Computed values

## intermetallic Ba$_{2}$Cd (I4/mmm)
HSE results
computed band gap: 0.0 eV

## ordered SnS$_{0.2}$Se$_{0.8}$(110) surface (C2/m), 7.9 Å thick
HSE results
computed band gap: 1.1 eV

## AgF$_{3}$ (silver fluoride) (Pnma), (100) surface, 8.6 Å thick
HSE results
remark: doubtful
computed band gap: 0.6 eV

## ordered In$_{0.2}$Ga$_{0.8}$P(11$\bar{2}$0) surface (R3m), 3.9 Å thick
LDA results
computed band gap: 1.8 eV

## L12 ScRh$_{3}$
rVV10 results
computed band gap: 0.0 eV

## Zn2ZrGe2 (Cmcm)
HSE results
computed band gap: 0.0 eV

## Ni5Ge, (100) film, about 11 Å thick, with Co for the outermost Ni
HSE results
computed band gap: 0.0 eV

## Be$_{2}$Zn$_{3}$Se$_{5}$ (beryllium zinc selenide) (R3m)
sX-LDA results
computed band gap: 2.8 eV